Relaxed structures from a DFT study of N on O's site in Ga2O3 (C2/m); at a 3-fold site of O

They can include metastable forms, forms that only their symmetry keeps from distorting, and reference structures, such as a clean host or a free molecule. Many lattices were held, and may come from another functional. Learned potentials proposed many of the starting structures, and made any amorphous part.

A supercell with the defect (32 Ga, 1 N and 47 O atoms, charge +1), relaxed in r2SCAN:
80
Lattice="-7.5171 -1.5199 5.6388 -6.1283 7.5996 -0.0022 -4.7395 -7.5996 -5.6432" pbc="T T T"
O -8.813 -3.028 -5.286
Ga -6.9 -6.067 -4.582
Ga -6.943 -3.028 -4.576
O -5.009 -6.075 -4.285
O -11.144 -1.521 -4.268
Ga -4.035 -4.545 -3.984
Ga -10.158 -3.043 -3.991
Ga -10.155 0.001 -3.976
O -7.292 -7.601 -3.442
O -7.304 -4.551 -3.432
O -7.278 -1.497 -3.38
O -9.733 -6.12 -2.254
O -9.701 -3.056 -2.215
O -3.596 -1.496 -2.19
O -9.711 -0.003 -2.2
O -9.689 3.047 -2.215
Ga -6.837 -4.551 -1.659
Ga -12.963 -3.056 -1.654
Ga -12.972 -0.001 -1.664
Ga -6.84 -1.528 -1.598
Ga -6.837 1.534 -1.596
O -11.952 -4.565 -1.377
O -5.828 -3.045 -1.356
O -11.989 -1.526 -1.35
O -11.98 1.522 -1.383
O -5.811 3.047 -1.373
Ga -10.055 -4.567 -1.055
Ga -10.091 -1.538 -1.071
Ga -10.088 1.533 -1.071
Ga -10.047 -7.604 -1.033
Ga -3.906 -3.046 -1.049
Ga -3.87 0.005 -1.005
N -5.902 0 -0.807
O -8.185 -4.566 -0.364
O -8.234 -1.54 -0.353
O -2.003 -0.001 -0.354
O -8.229 1.531 -0.353
O -8.145 4.543 -0.358
O -14.301 -3.026 -0.347
O -14.301 -0.002 -0.344
O -10.216 -6.087 0.345
O -16.344 -1.521 0.344
O -10.29 -0.002 0.349
O -10.241 -3.04 0.361
O -4.011 -1.57 0.37
O -4.006 1.568 0.364
O -10.228 3.037 0.358
O -6.24 -0.002 0.716
Ga -8.355 -3.045 1.038
Ga -8.457 -0.004 0.975
Ga -8.338 3.037 1.04
Ga -14.474 -1.52 1.058
Ga -14.475 1.518 1.063
Ga -8.293 6.065 1.061
O -6.411 3.03 1.341
O -12.557 -4.555 1.373
O -6.433 -3.036 1.352
O -12.576 1.532 1.376
O -12.59 -1.525 1.465
Ga -5.356 -1.584 1.612
Ga -5.345 1.575 1.613
Ga -11.565 -3.04 1.668
Ga -11.603 0.006 1.672
Ga -11.565 3.038 1.654
O -8.713 -4.55 2.207
O -8.596 -1.483 2.184
O -8.586 1.473 2.182
O -8.678 4.541 2.213
O -14.791 -0.017 2.258
O -11.11 -0.013 3.441
O -11.052 3.046 3.419
O -11.119 6.109 3.386
Ga -8.192 -1.524 3.979
Ga -8.197 1.513 3.981
Ga -14.336 3.036 3.973
O -7.191 -0.005 4.218
O -13.332 4.553 4.253
Ga -11.41 1.534 4.587
Ga -11.434 4.558 4.586
O -9.528 1.533 5.277

A supercell with the defect (32 Ga, 1 N and 47 O atoms, charge +1), relaxed in HSE06:
80
Lattice="-7.5171 -1.5199 5.6388 -6.1283 7.5996 -0.0022 -4.7395 -7.5996 -5.6432" pbc="T T T"
O -8.809 -3.026 -5.274
Ga -6.898 -6.067 -4.582
Ga -6.94 -3.027 -4.571
O -5.007 -6.075 -4.285
O -11.14 -1.52 -4.277
Ga -4.042 -4.547 -3.987
Ga -10.164 -3.04 -3.994
Ga -10.162 0.002 -3.979
O -7.269 -7.601 -3.44
O -7.279 -4.55 -3.43
O -7.247 -1.495 -3.371
O -9.76 -6.121 -2.26
O -9.725 -3.055 -2.218
O -3.628 -1.496 -2.193
O -9.736 -0.003 -2.202
O -9.716 3.047 -2.218
Ga -6.832 -4.552 -1.656
Ga -12.959 -3.055 -1.651
Ga -12.966 -0.001 -1.662
Ga -6.832 -1.526 -1.587
Ga -6.827 1.533 -1.585
O -11.956 -4.564 -1.372
O -11.993 -1.526 -1.354
O -11.987 1.522 -1.377
O -5.815 3.048 -1.366
O -5.835 -3.046 -1.346
Ga -10.058 -4.566 -1.057
Ga -3.91 -3.046 -1.052
Ga -10.095 -1.539 -1.075
Ga -10.092 1.534 -1.074
Ga -10.049 -7.604 -1.036
Ga -3.874 0.004 -1.009
N -5.904 0 -0.782
O -8.19 -4.564 -0.375
O -14.305 -3.026 -0.357
O -8.237 -1.535 -0.359
O -14.305 -0.001 -0.355
O -2.009 -0.002 -0.369
O -8.232 1.528 -0.36
O -8.148 4.541 -0.37
O -10.212 -6.088 0.357
O -10.238 -3.039 0.371
O -4.007 -1.574 0.38
O -16.34 -1.52 0.357
O -10.292 -0.001 0.36
O -4.002 1.57 0.374
O -10.225 3.035 0.369
O -6.224 -0.002 0.699
Ga -8.352 -3.043 1.039
Ga -8.469 -0.003 0.976
Ga -8.334 3.036 1.04
Ga -14.472 -1.521 1.063
Ga -14.473 1.518 1.068
Ga -8.29 6.064 1.063
O -6.426 -3.037 1.348
O -6.404 3.032 1.335
O -12.552 -4.556 1.367
O -12.583 -1.526 1.438
O -12.573 1.532 1.37
Ga -5.354 -1.591 1.609
Ga -5.345 1.582 1.608
Ga -11.573 -3.04 1.663
Ga -11.616 0.004 1.668
Ga -11.571 3.036 1.651
O -8.686 -4.548 2.209
O -8.57 -1.479 2.184
O -8.557 1.47 2.182
O -8.652 4.539 2.215
O -14.76 -0.019 2.267
O -11.141 -0.015 3.437
O -11.078 3.046 3.417
O -11.144 6.11 3.381
Ga -8.185 -1.521 3.98
Ga -8.189 1.513 3.982
Ga -14.328 3.037 3.976
O -7.197 -0.005 4.239
O -13.337 4.555 4.258
Ga -11.411 1.534 4.584
Ga -11.438 4.557 4.586
O -9.53 1.532 5.263

A supercell with the defect (32 Ga, 1 N and 47 O atoms, charge +1), relaxed in PBEsol:
80
Lattice="-7.5171 -1.5199 5.6388 -6.1283 7.5996 -0.0022 -4.7395 -7.5996 -5.6432" pbc="T T T"
O -8.813 -3.027 -5.286
Ga -6.9 -6.068 -4.58
Ga -6.942 -3.028 -4.571
O -5.007 -6.076 -4.287
O -11.143 -1.521 -4.267
Ga -4.037 -4.546 -3.983
Ga -10.159 -3.043 -3.99
Ga -10.157 0.001 -3.974
O -7.3 -7.602 -3.442
O -7.312 -4.552 -3.432
O -7.281 -1.497 -3.377
O -9.729 -6.12 -2.253
O -9.696 -3.055 -2.215
O -3.591 -1.498 -2.192
O -9.706 -0.003 -2.2
O -9.684 3.046 -2.217
Ga -6.837 -4.55 -1.66
Ga -12.964 -3.055 -1.655
Ga -12.972 -0.001 -1.666
Ga -6.835 -1.523 -1.596
Ga -6.83 1.529 -1.594
O -11.954 -4.564 -1.378
O -5.83 -3.045 -1.356
O -11.983 1.522 -1.386
O -5.811 3.047 -1.375
O -11.993 -1.526 -1.348
Ga -10.058 -4.566 -1.057
Ga -3.908 -3.047 -1.054
Ga -10.093 -1.538 -1.075
Ga -10.09 1.533 -1.074
Ga -10.048 -7.604 -1.034
Ga -3.876 0.004 -1.013
N -5.902 0 -0.792
O -8.185 -4.565 -0.364
O -8.233 -1.539 -0.352
O -2.006 -0.001 -0.355
O -8.228 1.531 -0.353
O -8.144 4.542 -0.358
O -14.302 -3.025 -0.346
O -14.301 -0.001 -0.343
O -10.216 -6.087 0.346
O -16.345 -1.521 0.346
O -10.293 -0.002 0.347
O -10.242 -3.039 0.36
O -4.011 -1.573 0.368
O -4.006 1.57 0.362
O -10.228 3.036 0.357
O -6.234 -0.002 0.701
Ga -8.353 -3.044 1.04
Ga -8.462 -0.004 0.978
Ga -8.336 3.036 1.041
Ga -14.474 -1.52 1.062
Ga -14.474 1.519 1.068
Ga -8.292 6.065 1.062
O -6.409 3.031 1.341
O -12.555 -4.556 1.372
O -6.43 -3.036 1.354
O -12.574 1.533 1.375
O -12.589 -1.526 1.471
Ga -5.35 -1.588 1.615
Ga -5.34 1.579 1.615
Ga -11.566 -3.041 1.667
Ga -11.606 0.006 1.672
Ga -11.566 3.038 1.655
O -8.718 -4.549 2.207
O -8.599 -1.483 2.184
O -8.588 1.473 2.182
O -8.684 4.541 2.212
O -14.793 -0.017 2.261
O -11.104 -0.012 3.438
O -11.046 3.047 3.419
O -11.114 6.11 3.387
Ga -8.193 -1.523 3.979
Ga -8.196 1.513 3.981
Ga -14.334 3.035 3.972
O -7.192 -0.006 4.216
O -13.336 4.553 4.253
Ga -11.41 1.534 4.583
Ga -11.437 4.557 4.584
O -9.527 1.533 5.277

A supercell with the defect (32 Ga, 1 N and 47 O atoms, charge +1), relaxed in RPBE:
80
Lattice="-7.5171 -1.5199 5.6388 -6.1283 7.5996 -0.0022 -4.7395 -7.5996 -5.6432" pbc="T T T"
O -8.824 -3.029 -5.301
Ga -6.906 -6.068 -4.571
Ga -6.951 -3.028 -4.563
O -5.008 -6.075 -4.29
O -11.149 -1.523 -4.247
Ga -4.031 -4.544 -3.98
Ga -10.154 -3.048 -3.989
Ga -10.149 0.001 -3.971
O -7.345 -7.601 -3.436
O -7.359 -4.552 -3.425
O -7.339 -1.498 -3.375
O -9.675 -6.121 -2.255
O -9.649 -3.057 -2.222
O -3.529 -1.497 -2.197
O -9.66 -0.003 -2.205
O -9.636 3.045 -2.223
Ga -6.842 -4.546 -1.661
Ga -12.97 -3.057 -1.657
Ga -12.98 0 -1.668
Ga -6.843 -1.521 -1.605
Ga -6.84 1.528 -1.602
O -11.947 -4.566 -1.394
O -5.821 -3.039 -1.373
O -11.977 1.524 -1.405
O -5.801 3.042 -1.395
O -11.992 -1.526 -1.344
Ga -10.049 -4.567 -1.065
Ga -3.896 -3.046 -1.062
Ga -10.086 -1.538 -1.084
Ga -10.083 1.533 -1.079
Ga -10.04 -7.605 -1.04
Ga -3.868 0.005 -1.021
N -5.9 0.001 -0.81
O -8.175 -4.566 -0.349
O -14.289 -3.024 -0.331
O -8.227 -1.543 -0.344
O -14.288 -0.002 -0.327
O -1.992 0 -0.34
O -8.222 1.533 -0.343
O -8.131 4.541 -0.344
O -10.228 -6.088 0.332
O -10.257 -3.04 0.346
O -16.357 -1.521 0.33
O -10.305 -0.004 0.335
O -10.241 3.039 0.344
O -4.017 -1.571 0.356
O -4.012 1.57 0.35
O -6.242 -0.002 0.708
Ga -8.366 -3.045 1.047
Ga -8.464 -0.005 0.986
Ga -14.484 -1.52 1.069
Ga -14.484 1.518 1.076
Ga -8.349 3.037 1.05
Ga -8.298 6.066 1.068
O -12.563 -4.552 1.389
O -6.439 -3.03 1.371
O -12.581 1.534 1.389
O -6.418 3.023 1.355
O -12.607 -1.523 1.538
Ga -5.343 -1.584 1.62
Ga -5.334 1.573 1.62
Ga -11.558 -3.038 1.674
Ga -11.596 0.008 1.679
Ga -11.562 3.041 1.658
O -8.769 -4.55 2.215
O -8.66 -1.488 2.19
O -8.65 1.476 2.188
O -8.731 4.544 2.219
O -14.852 -0.016 2.264
O -11.04 -0.009 3.433
O -10.993 3.047 3.411
O -11.057 6.108 3.384
Ga -8.201 -1.527 3.974
Ga -8.204 1.511 3.976
Ga -14.338 3.032 3.968
O -7.175 -0.008 4.155
O -13.327 4.551 4.239
Ga -11.397 1.535 4.575
Ga -11.426 4.557 4.576
O -9.512 1.535 5.293
